Computed values

According to HSE06 ΔSCF on r2SCAN+rVV10 geometries, a Cl atom (in Cl5W; bonded to W; Cl-W 2.27 Å; one of 3 alike) of reacted WCl6 (split into Cl5W (on Hf and O) and Cl (on Hf)) on amorphous HfO2 with a surface OH density of 6.7 nm⁻² (surface coverage 0.84 nm⁻²) (remark: its lab check passed, but had no case like this; one small patch, and a learned potential made the glass; other products may be lower; less sure, as electrons probably drifted into a level that the hole pulls down) has a Cl 2p3/2 binding energy (referenced to the vacuum level of the adsorbate-free surface, calibrated to one measured line) of 204.33 eV.